hydroxylated (0001) surface of wurtzite ZnO with 5.6 bridging OH groups per nm², surface Zn atom (bonded to 3 O, and to O of the adsorbate; 1.3 Å below the adsorbate-free surface's top heavy atom) beside the adsorbed product of the step O-SnMe3* + H2O → O-SnMe2(OH)* + CH4 (earlier: SnMe4 binds at O-H and loses Me as CH4), at a coverage of 0.92/nm² / HSE06 ΔSCF on r2SCAN+rVV10 geometries (remark: its lab check passed, but had no case like this; the slab has an unscreened polarization field; the slab's own field lowers the top's lines by roughly 0.2 eV against the substrate's; its calibration, in a metal, may not carry over; the product may have lower forms) / core-level Zn 2p3/2 binding energy (from the vacuum level of the adsorbate-free surface, calibrated to one measured line): 1024.21 eV